Calculated properties

We ran r²SCAN on r²SCAN+rVV10 geometries on a surface Al atom (bonded to 3 O, and to C of the adsorbate; 0.4 Å above the adsorbate-free surface's top heavy atom) beside intact adsorbed hexafluorobutadiene on pristine (0001) facet of α-phase Al2O3 (adsorbed at an areal density of 0.73/nm²) and found that its Al Bader charge (ground state) is 2.44 e and its Bader charge of Al with the core hole (hole charge included) is 2.80 e. We ran r2SCAN meta-GGA on a technetium-on-aluminum substitution (Tc_Al) in 2H-aluminum nitride (charge 0, atom: Al with 4 N at 1.89 to 1.95 Å, 4.6 Å from the defect) and found that its net Bader charge on Al in the ground state is 2.40 e and its Δq_Bader(Al) relative to the pristine bulk is 0.00 e. When a surface Al atom (bonded to 6 Ru and 2 Al, and to Cl and Mo of the adsorbate; level with the adsorbate-free surface's top heavy atom) beside reacted MoCl5 (split into Cl4Mo (on Al and Ru) and Cl (on Al and Ru)) on clean (110)-oriented RuAl surface (adsorbed at an areal density of 1.00/nm²) is calculated with r²SCAN on r²SCAN+rVV10 geometries (remark: other products may be lower), the Al Bader charge (ground state) is 1.90 e and the Bader charge of Al with the core hole (hole charge included) is 0.53 e.